{"compound": "CuPt-ordered Ga2AsSb", "system": "Ge_As defect, 1 in 7", "method": "r2SCAN meta-GGA", "remark": "doubtful", "density of electronic states g(E) within roughly 0.4 eV on either side of the Fermi level [states/eV per atom]": 0.127}